Computed values

With SevenNet-l3i5+D3(BJ) (machine-learned potential), we obtain for α-Bi₂SeO₅ (+1% uniaxial deformation along [001]) a strain energy E_s of 0.450 meV atom⁻¹ and a longitudinal stress in uniaxial tension (+) or compression (−) of 0.902 GPa.